Simulation summary

DFT-PBE predicts that a (11-20)-cut slab of lanthanum lutetium oxide (LaLuO₃) (around 8 Å in thickness, indices relative to the ordered structure's axes) has an ionization energy of 4.17 eV. SCAN predicts that a Cd₅S₃Se₂(11-20) slab (R3m) (thickness t = 6.3 Å) has an ionization energy of 6.01 eV. DFT-PBE gives a rutile germanium(IV) oxide(001) slab (P4₂/mnm) (thickness t = 5.8 Å) an ionization energy of 7.99 eV. DFT-PBEsol gives a (110) film of InAs (about 9 Å thick, with N for the outermost As) an ionization energy of 4.86 eV. DFT (LDA) predicts that a (11-20) slab of potassium yttrium tetrafluoride (KYF₄) (R-3m) (thickness t = 6.0 Å) has an ionization energy of 8.68 eV. DFT-PBEsol predicts that an atomically thin sheet of As₄S₃Se₃ (remark: doubtful) has an ionization energy of 5.36 eV. DFT-PBEsol predicts that a Ge₂N₂O(010) slab (Cmc2₁) (thickness t = 8.7 Å) has an ionization energy of 6.62 eV. DFT-r2SCAN gives a (11-20) slab of HfZrSe₄ (hafnium zirconium selenide) (R-3m) (thickness t = 4.9 Å) an ionization energy of 4.88 eV.